Computed values

Sc$_7$CBr$_{12}$ (R3) by HSE -> calculated band gap 0.55 eV
BaCa$_2$MgSi$_2$O$_8$ (P-3) by HSE -> calculated band gap 6.93 eV